{"formula": "silicon dangling bond with three carbon back bonds near the interface between SiO2 and the polar surfaces of 4H-SiC", "case": "0.8 Å into the 4H-SiC from interface 1, the Si face, (0001), of 4H-SiC against SiO2, total charge +1, reaction: Si-F → bare Si + F in a nearby bond", "xc": "HISS", "remark": "one path at one site in one model; the bonds that change differ from those named; an end point may not be fully relaxed; not checked against measurements", "energy of the transition state relative to the neutral passivated site alone and a hole at the valence edge of 4H-SiC [eV]": 1.36, "energy of the final state relative to the neutral passivated site alone and a hole at the valence edge of 4H-SiC [eV]": -0.69}